Relaxed structures from a DFT study of the aqueous cleavage of the Si-O bond of SiF3-OHf(OH)3 (a cluster model of a silicate of Hf) by acid hydrolysis with H3O⁺; 3 further explicit waters

They can include metastable forms and fragments. Learned potentials proposed many of the starting structures.

The reactants' complex (3 F, 12 H, 1 Hf, 8 O and 1 Si atoms, charge +1, singlet), relaxed in B3LYP-D4 in a continuum of water:
25
pbc="F F F"
O -1.559 -0.636 0.408
Hf 0.715 -0.734 0.736
O 0.268 -2.102 2.108
O 2.654 -0.824 0.818
O 0.478 0.985 1.839
Si -0.3 2.141 2.542
F -0.985 3.165 1.522
F 0.622 3.048 3.475
F -1.49 1.644 3.481
O 1.032 -1.051 -3.199
O -1.876 1.709 -0.913
O 0.606 0.609 -1.073
O 0.581 -2.312 -0.869
H -1.889 0.189 -0.029
H -0.604 -2.442 2.351
H 3.613 -0.877 0.836
H 0.391 -1.124 -3.925
H -0.229 1.135 -1.156
H 1.907 -1.089 -3.618
H -2.459 1.853 -1.675
H -1.937 2.513 -0.372
H -2.128 -0.803 1.175
H 0.765 0.178 -1.949
H 1.047 -3.149 -0.713
H 0.777 -2.027 -1.8

The products' complex (3 F, 12 H, 1 Hf, 8 O and 1 Si atoms, charge +1, singlet), relaxed in B3LYP-D4 in a continuum of water:
25
pbc="F F F"
O 0.885 1.494 0.72
Hf -0.2 -0.068 1.768
O 0.991 -0.077 3.28
O -1.088 -2.016 2.376
O -1.493 -0.276 -0.049
Si 0.609 0.536 -2.902
F -0.36 1.492 -3.91
F 1.618 -0.428 -1.905
F 1.631 0.255 -4.144
O 0.894 1.819 -1.858
O -0.647 -0.528 -2.583
O 1.081 -1.42 0.469
O -1.72 1.021 2.424
H 1.743 1.791 1.065
H 1.595 -0.11 4.028
H -0.523 -2.709 2.759
H -1.723 -2.458 1.786
H 1.309 -1.089 -0.436
H 0.455 2.647 -2.104
H -1.829 1.396 3.309
H -1.456 -0.344 -3.086
H 0.891 1.624 -0.284
H 0.818 -2.35 0.37
H -2.307 0.249 -0.116
H -1.175 -0.453 -0.977

An intermediate (3 F, 12 H, 1 Hf, 8 O and 1 Si atoms, charge +1, singlet), relaxed in B3LYP-D4 in a continuum of water:
25
pbc="F F F"
O 0.234 -1.135 -1.556
Hf -1.07 0.348 -0.489
O -2.385 1.688 -0.019
O -0.974 1.29 -2.507
O 0.644 1.042 0.151
Si 2.243 0.941 0.511
F 2.531 -0.102 -0.895
F 2.116 1.941 1.867
F 3.269 2.012 -0.185
O 0.69 -1.155 3.009
O 2.819 -0.29 1.496
O -2.597 -1.082 -1.31
O -1.173 -0.907 1.266
H 1.188 -0.875 -1.478
H -2.995 2.43 0.027
H -1.276 2.205 -2.639
H -0.216 1.145 -3.098
H -3.537 -0.969 -1.089
H 0.571 -0.562 3.767
H -1.895 -1.528 1.449
H 3.099 -1.081 1.012
H 0.074 -1.469 -2.452
H -2.434 -2.037 -1.389
H -0.447 -1 1.985
H 1.521 -0.851 2.566

An intermediate (3 F, 12 H, 1 Hf, 8 O and 1 Si atoms, charge +1, singlet), relaxed in B3LYP-D4 in a continuum of water:
25
pbc="F F F"
O -1.774 -0.407 1.497
Hf -0.792 1.294 0.542
O 0.535 2.554 -0.728
O -2.367 2.349 -0.009
O 1.057 0.046 0.458
Si 2.167 -0.778 -0.69
F 2.443 0.669 -1.419
F 3.095 -1.201 0.582
F 3.232 -1.523 -1.741
O 0.871 -1.693 -1.216
O -1.009 -2.721 0.626
O -1.159 0.046 -1.3
O -0.376 2.118 2.24
H -1.858 -0.407 2.464
H 0.149 3.105 -1.429
H -2.865 2.36 -0.838
H 1.063 -2.305 -1.946
H -0.573 -0.739 -1.436
H 1.327 2.113 -1.1
H -0.598 -3.283 1.302
H -0.285 -2.484 0.007
H -1.496 -1.343 1.205
H -2.061 -0.198 -1.561
H -0.148 2.398 3.131
H 1.421 0.032 1.359
